{"compound": "zinc-blende CdTe", "system": "Pd at the Cd position, spin magnetic moments of 2 and 1 μB in charge states 0 and -1, respectively", "method": "DD-r2SCAN", "remark": "such values missed their lab check", "full width at half maximum of the emission band at 0 K for hole capture at charge -1 [eV]": 0.09}
{"compound": "wurtzite AlN", "system": "Co at the Al position, charge +1, spin 5/2, about C3v symmetry, nucleus: N with 4 Al at 1.89 Å, 4.74 Å from the atom with the most spin, mean of 9 alike", "method": "PBEsol on HSE06 geometries", "¹⁴N isotropic hyperfine coupling constant [MHz]": 0.28, "nitrogen-14 anisotropic hyperfine parameter (A∥ − a)/2 [MHz]": 0.22, "e²Qq/h (¹⁴N) [MHz]": 0.12, "Voronoi atomic spin population ρ [electrons]": 0.016}